First-principles data

amorphous InGaZnO4, O atom (bonded to 2 In and 1 Ga; 3.83 Å from the defect) at an O vacancy (charge +2; the missing O was bonded to 2 In and 1 Zn; nearest metals In at 1.9 Å, In at 2.3 Å, Zn at 2.4 Å, Ga at 3.4 Å and Ga at 3.5 Å) by LAK on r2SCAN geometries (remark: such values missed their lab check; a learned potential made the glass; includes a lasting rearrangement of the glass) → ¹⁷O C_Q 3.19 MHz